Crystal & Symmetry & Functional & Remark & Mean electron effective mass [electron masses] \\
\hline
GaAl$_4$PAs$_4$ & No. 44 & DFT (LDA) & doubtful & 0.36 \\
Be$_2$Zn$_3$CdTe$_6$ & No. 1 & DFT-HSE06 & - & 0.17 \\
MgCd$_2$HgSSe$_3$ & No. 6 & DFT-r2SCAN & - & 0.11 \\
KSnF3 & P21/m & DFT (LDA) & doubtful & 0.78 \\
YInOSe$_2$ & No. 129 & PBEsol+U & - & 0.16 \\
Pt$_2$Si$_2$S$_3$O$_3$ & No. 8 & DFT-HSE06 & - & 0.76 \\
ordered Sc$_{0.875}$In$_{0.125}$N & No. 139 & DFT-r2SCAN & - & 0.28 \\
Na$_2$InAlS$_4$ & No. 82 & DFT (LDA) & - & 0.28 \\
Mg$_7$S$_2$Se$_2$Te$_3$ & No. 12 & DFT-PBEsol & doubtful & 0.26 \\
Li$_2$LaBiTe$_4$ & No. 10 & optB88-vdW & - & 0.27 \\
KZrAsO5 & C2/c & DFT-r2SCAN & - & 0.62 \\
Ca$_6$SeS$_5$ & No. 189 & DFT-HSE06 & - & 0.48 \\